First-principles data

Q: What does rev-vdW-DF2 give for the reaction MoCp2Cl2* → MoCpCl2* + (Cp)* on Mo(110) precovered with 5.7 CH3 per nm² (1.75 nm² cell) (remark: this method missed its lab check on clean surfaces' barriers; an adsorbed state may be short-lived; no saddle, and the path may rise further)?
A: The energy of the proposed path's top above the adsorbed reactant is 0.70 eV.

Q: What does optB88-vdW//rev-vdW-DF2 give for the reaction Co(CO)4* → Co(CO)3* + CO* on Si-terminated CoSi2(111) precovered with 5.4 Co per nm² (1.12 nm² cell) (remark: the same calculation in rev-vdW-DF2 missed its lab check on clean surfaces' barriers; an adsorbed state may be short-lived; it may split as it lands; the program warned about an electronic state; no saddle, as the path falls straight to the products)?
A: The energy of the proposed path's top above the adsorbed reactant is 0.02 eV.

Q: What does r2SCAN+rVV10//rev-vdW-DF2 give for the reaction Si3H8* → SiH3SiH2* + SiH3* on Si-terminated NiSi2(111) precovered with 8.7 Cl per nm² (1.15 nm² cell) (remark: the same calculation in rev-vdW-DF2 missed its lab check on clean surfaces' barriers; the surface itself rearranges; no saddle, and the path may rise further)?
A: The energy of the proposed path's top above the adsorbed reactant is 2.90 eV and the energy of the proposed path's top relative to the gas-phase reactant is 2.53 eV.

Task: estimate the optB88-vdW//rev-vdW-DF2 result for the reaction Ti(CH3)Cl3* → TiCl3* + CH3* on Al-terminated γ-TiAl(110) precovered with 8.8 Cl per nm² (in-plane cell area 1.37 nm²) (remark: the same calculation in rev-vdW-DF2 missed its lab check on clean surfaces' barriers; the surface itself rearranges; the layer rearranges into a lower form than its reference; an adsorbed state may be short-lived; the layer has a lower arrangement that the search missed; counts from the reactant's rearranged layer; the top may be too high, as its layer is in a higher form than the reactant's; the search may have missed a lower arrangement of the layer; may include a further rebuilding of the surface; the layer is metastable; no saddle, and the path may rise further).
Answer: energy of the proposed path's top above the adsorbed reactant 1.92 eV

Task: estimate the RPBE//rev-vdW-DF2 result for the reaction Cu(CF3C(O)CC(CF3)O)(cod)* → Cu(cod)* + CF3C(O)CC(CF3)O* on Cu(111) (cod: 1,5-cyclooctadiene) (remark: no saddle, as the path falls straight to the products).
Answer: energy of the proposed path's top above the adsorbed reactant 0.15 eV

Q: What does rev-vdW-DF2 give for the elementary step SiF₂I* → SiF₂* + I* at the Si/Ti-terminated (0001) surface of Ti₅Si₃ (remark: this method missed its lab check; the program warned about an electronic state; the barrier may be far too high, as the top wasn't joined to the reactant; no saddle, as the path falls straight to the products)?
A: The energy of the proposed path's top above the adsorbed reactant is 0.64 eV.

Task: estimate the rev-vdW-DF2 result for the elementary step HCO* → CO* + H* at the Hf/N-terminated (100) surface of HfN (remark: this method missed its lab check; no saddle was found on the path).
Answer: energy of the proposed path's top above the adsorbed reactant 0.78 eV

Task: estimate the RPBE//rev-vdW-DF2 result for Al(CH₃)₃* → Al(CH₃)₂* + CH₃* on Ru(0001) precovered with 11.8 F atoms/nm² (in-plane cell area 1.02 nm²) (remark: it may split as it lands; no saddle, as the path falls straight to the products; the reactant is unbound in this method, so this means little; the top lies below the separated reactants or products).
Answer: energy of the proposed path's top above the adsorbed reactant -0.83 eV

Task: estimate the r2SCAN+rVV10//rev-vdW-DF2 result for Al(C₂H₅)₃* → Al(C₂H₅)₂* + C₂H₅* on Ti-precovered, Al-terminated Al₃Ti(110) (17.9 Ti/nm²) (in-plane cell area 1.4 nm²) (remark: the same calculation in rev-vdW-DF2 missed its lab check on clean surfaces' barriers; may include the slab's own magnetism; the program warned about an electronic state; an adsorbed state may be short-lived; it may split as it lands; no saddle, and the path may rise further).
Answer: energy of the proposed path's top above the adsorbed reactant 0.03 eV

Q: What does rev-vdW-DF2 give for the reaction Al(CH₃)₂Br* → Al(CH₃)Br* + CH₃* on Al-terminated D0₂₃-ZrAl₃(110) (remark: this method missed its lab check; no saddle, as the path falls straight to the products; the top lies below the separated reactants or products)?
A: The energy of the proposed path's top above the adsorbed reactant is -0.04 eV and the energy of the proposed path's top relative to the gas-phase reactant is -1.56 eV.

Q: What does r2SCAN+rVV10//rev-vdW-DF2 give for the reaction Al(C2H5)2(Cp)* → Al(C2H5)2* + (Cp)* on Al/Co-terminated CoAl(110) (remark: the same calculation in rev-vdW-DF2 missed its lab check; an adsorbate's ring lies on the surface, and has nearly left its metal; the program warned about an electronic state; no saddle was found on the path; the slab's lower magnetic state isn't used)?
A: The energy of the proposed path's top above the adsorbed reactant is 0.73 eV.

Q: What does r2SCAN+rVV10//rev-vdW-DF2 give for the elementary step RuO₃* → RuO₂* + O* at the Al/Ru-terminated (110) surface of RuAl (remark: the same calculation in rev-vdW-DF2 missed its lab check; the barrier may be far too high, as the top wasn't joined to the reactant; no saddle, as the path falls straight to the products; the slab's lower magnetic state isn't used)?
A: The energy of the proposed path's top above the adsorbed reactant is 0.09 eV and the energy of the proposed path's top relative to the gas-phase reactant is -5.80 eV.

Task: estimate the r2SCAN+rVV10//rev-vdW-DF2 result for the reaction Ta(NH2)(HF)F4* → Ta(NH2)F4* + HF* on N-terminated ε-TaN(10-11) (remark: the same calculation in rev-vdW-DF2 missed its lab check; freeing the products takes more than this barrier; no saddle was found on the path; a reactant or product has no intact minimum).
Answer: energy of the proposed path's top above the adsorbed reactant 0.08 eV

Q: What does optB88-vdW//rev-vdW-DF2 give for the reaction O2* → 2 O* on Si/Ti-terminated C54-TiSi2(131) (axes a < b < c) (remark: the same calculation in rev-vdW-DF2 missed its lab check; it probably has a faster way to split; no saddle, as the path falls straight to the products; the top lies below the separated reactants or products)?
A: The energy of the proposed path's top above the adsorbed reactant is -0.06 eV and the energy of the proposed path's top relative to the gas-phase reactant is -3.34 eV.

Task: estimate the RPBE//rev-vdW-DF2 result for the decomposition of adsorbed SiHBr₂ to adsorbed SiBr₂ and adsorbed H on the silicon-terminated (101̄1) face of hexagonal MoSi₂ (remark: the surface itself rearranges; a bond is so stretched that an adsorbate may be little more than its pieces; no saddle, as the path falls straight to the products; the top lies below the separated reactants or products).
Answer: energy of the proposed path's top above the adsorbed reactant -0.10 eV

Task: estimate the RPBE//rev-vdW-DF2 result for the reaction Ni(CH3N(CH3)CH2C(CH3)O)(dmap)* → Ni(dmap)* + CH3N(CH3)CH2C(CH3)O* on Ni(111) (dmap: 1-dimethylamino-2-propoxide) (remark: no saddle was found on the path).
Answer: energy of the proposed path's top above the adsorbed reactant 0.49 eV

Q: What does r2SCAN+rVV10//rev-vdW-DF2 give for the reaction NiCpN* → NiN* + (Cp)* on Al-terminated NiAl(100) (remark: the same calculation in rev-vdW-DF2 missed its lab check; no saddle, and the path may rise further)?
A: The energy of the proposed path's top above the adsorbed reactant is 0.32 eV.

Task: estimate the optB88-vdW//rev-vdW-DF2 result for the reaction AlH2(Cp)* → AlH(Cp)* + H* on Al/Cu-terminated η2-CuAl(001) (axes b < c < a) (remark: the same calculation in rev-vdW-DF2 missed its lab check; no saddle was found on the path).
Answer: energy of the proposed path's top above the adsorbed reactant 0.37 eV and energy of the proposed path's top relative to the gas-phase reactant -1.82 eV

Q: What does r2SCAN+rVV10//rev-vdW-DF2 give for the elementary step MoBr₄* + * → MoBr₃* + Br* on Mo₅Si₃(110) with Si termination (remark: the same calculation in rev-vdW-DF2 missed its lab check; it probably has a faster way to split; no saddle was found on the path)?
A: The energy of the proposed path's top above the adsorbed reactant is 0.28 eV and the energy of the proposed path's top relative to the gas-phase reactant is -2.76 eV.

Task: estimate the r2SCAN+rVV10//rev-vdW-DF2 result for the reaction SiH3Cl* → SiH2Cl* + H* on Ni/Si-terminated NiSi(111) precovered with 1.3 iPr-amd per nm² (1.54 nm² cell, iPr-amd: N,N'-diisopropylacetamidinate) (remark: the same calculation in rev-vdW-DF2 missed its lab check on clean surfaces' barriers; an adsorbed state may be short-lived; getting through the layer probably has a higher barrier; no saddle, as the path falls straight to the products; the top lies below the separated reactants or products).
Answer: energy of the proposed path's top above the adsorbed reactant -0.09 eV